Calculated properties

compound & space group & theory & remark & result \\
\hline
Bi2 Ga1 S6 Sb1 & R3m & r2SCAN+D3(BJ)-ATM & - & calculated lowest direct band-gap energy E_dir 0.904 eV \\
Mn1 O6 Sc2 Ti1 & R3 & GGA-PBEsol & - & formation energy per atom -2.99 eV/atom \\
VSnS3Se & P3m1 & r2SCAN+D3(BJ) & - & electronic DOS in a window of about ±0.4 eV centered on the Fermi energy 0.308 states/eV per atom; spin polarisation in the vicinity of the Fermi level 34.29 %; largest single-site spin moment (m_max) 1.342 μB \\
Cr1 Pd1 & P4/mmm & LDA & doubtful: it includes the strain energy of another functional's geometry & formation energy per atom 0.15 eV/atom \\
Ba5Mg6 & P-6m2 & HSE06 & - & calculated band gap E_g 0.00 eV \\
C6H4F8N2O6 & P-1 & HISS & doubtful & reciprocal of the direction-averaged inverse hole effective mass 6.238 m_0 \\
C6H14AuN4O12 & P-1 & r²SCAN & doubtful: it includes the strain energy of another functional's geometry & formation energy per atom -0.78 eV/atom \\
Dy1 K1 Te2 & R-3m & GGA-PBEsol & - & K_0 28 GPa \\